formula, space group, case, method, result
Mn2FeAl3, P4/mmm, +1% biaxial strain in the (001) plane, SOGGA, density of states within about 0.4 eV of the Fermi energy 0.885 states/eV per atom; maximum site-projected spin moment 2.087 Bohr magnetons
Au3AgPd4V4, C2, "biaxially strained by +1% in the (001) plane, cell otherwise fixed", r2SCAN, density of states within about 0.4 eV of the Fermi energy 0.861 states/eV per atom; near-EF spin polarization 41.75 %; maximum site-projected spin moment 1.840 Bohr magnetons